Simulation summary

HSE06 hybrid DFT run on K2GaAlO4 (Pbca) finished: theoretical E_gap = 5.30 eV
r2SCAN+rVV10 run on MgSb2(013) (#71) finished: E_vac − EF = 4.57 eV
r2SCAN meta-GGA run on Ca3MgB8O16 (#7) finished: density = 2.88 g/cm^3, energy relative to the most stable decomposition products = 19 meV/atom, cohesive energy (E_coh) = 6.52 eV atom⁻¹
Boltzmann equation in r2SCAN run on Mn2Mo3O8 (P63mc), temperature: 300 (remark: without scattering by spins) finished: BTE-calculated mean phonon thermal conductivity κph at 300 K using the r²SCAN functional = 10.15 W m⁻¹ K⁻¹, lattice thermal conductivity along the least conductive direction at 300 K (BTE, r2SCAN) = 6.29 W m⁻¹ K⁻¹, ratio of largest to smallest principal lattice thermal conductivity at 300 K from the phonon Boltzmann equation at the r²SCAN level = 1.92
HSE06 hybrid DFT run on dolomite-type CaSn(BO3)2 finished: theoretical E_gap = 5.88 eV
linear response in r2SCAN run on Nb3As2Te2 (#164) finished: EPC constant λ calculated with r2SCAN = 0.81
r2SCAN+rVV10 run on HfGeCl6 (#148) finished: atomic volume = 24.8 A^3/atom
r2SCAN meta-GGA run on HfTiO4 (Pbcn), (110) surface finished: surface energy γ = 1.10 J/m²
HSE06 hybrid DFT run on Li6Hf2Zr5TiNi8In6Pb2 (#8) finished: magnetic moment per atom = 0.01 Bohr magnetons per atom
r2SCAN meta-GGA run on Ba5Nb2O9 (#194) finished: density = 5.75 g/cm^3, energy relative to the most stable decomposition products = 35 meV/atom, cohesive energy (E_coh) = 6.00 eV atom⁻¹
HSE06+D3 run on HfI2 (P63/mmc) finished: atomic volume = 28.1 A^3/atom
strained cells' stresses (r2SCAN+rVV10) run on KBiTeSe (#160), temperature: 900, bands: hse06, carriers: holes, doping: 19 finished: P-wave modulus M as provided to AMSET = 60 GPa
AMSET without the carriers' screening of phonons (r2SCAN's bands fitted to HSE06's, with spin-orbit coupling) run on Ag2AuGe2Si3P6 (#121), temperature: 900, bands: hse06, carriers: holes, doping: 19 finished: p-type Seebeck coefficient S (10¹⁹ cm⁻³, 900 K, AMSET) = 480 μV K⁻¹
r2SCAN meta-GGA run on L11 PtCu (R-3m) finished: G = 82 GPa, Young's modulus E = 219 GPa
r2SCAN+rVV10 run on V2Mo3O14 (#143) finished: bulk modulus B0 = 62 GPa
r2SCAN+rVV10 run on CsTlSn2S3 (#5) finished: heat of formation = -0.72 eV atom⁻¹
AMSET (on r2SCAN's bands) run on Lu4In2O9 (#165), wavelength: 213, thickness: 1200, diameter: 40, bias: 3, gap: HSE06, bands: semilocal finished: electron mobility in the photodiode = 164.4 cm2/V·s, hole drift mobility in the photodiode = 4.3 cm2/V·s
AMSET without the carriers' screening of phonons (r2SCAN's bands fitted to HSE06's, with spin-orbit coupling) run on Ag2InGaTe4 (#82), temperature: 600, bands: hse06, carriers: holes, doping: 19 finished: p-type Seebeck coefficient S (10¹⁹ cm⁻³, 600 K, AMSET) = 360 μV K⁻¹, peak thermoelectric power factor (PF) for holes calculated with AMSET at 600 K = 17.1 μW/(cm K²), peak thermoelectric power factor (PF) for holes along the most favorable axis calculated with AMSET at 600 K = 17.4 μW/(cm K²), ratio of the maximum p-type power factor along the best axis to the worst-axis power factor at the same carrier concentration (AMSET, 600 K) = 1.0, p-type zT_max at 600 K for an assumed κ_lat = 0.64
DFT (PBEsol) run on Pt3Cu2ZnH2 (#123) finished: heat of formation = -0.18 eV atom⁻¹
r2SCAN+rVV10, with PBEsol+U's ε∞ run on Mn3Sb2S6 (#36) finished: highest phonon frequency at Γ with the non-analytical term correction = 318 cm^-1, highest principal index of refraction = 3.58
r2SCAN meta-GGA run on Cs4Hg3ZnIn2Ga2Te12 (#15) finished: density = 5.41 g/cm^3, energy relative to the most stable decomposition products = 1 meV/atom, cohesive energy (E_coh) = 2.52 eV atom⁻¹
r2SCAN meta-GGA run on Pd3Ga2O9 (#12) finished: bulk modulus B0 = 58 GPa
DFT (PBEsol) run on hexagonal VSi2(11-21) finished: E_vac − EF = 4.47 eV [measured: VSi2 (P6222): work function 3.2 eV (298 K)]
r2SCAN+rVV10 run on KPbAs (#62) finished: atomic volume = 32.6 A^3/atom